DFT results

anticotunnite dilithium sulfide by HSE06 => calculated smallest direct gap 5.16 eV